Computed values

At the PBE level, AgPb4Se4S4 (R3m) shows an average DOS within approximately ±0.4 eV of the Fermi level of 0.498 states/eV per atom.